* YAgW$_2$O$_8$ (P2/c, #13): DFT (r2SCAN) mean on site force constant (Ag) 73 N/m, mean on site force constant (Y) 192 N/m, mean on site force constant (W) 769 N/m, mean on site force constant (O) 250 N/m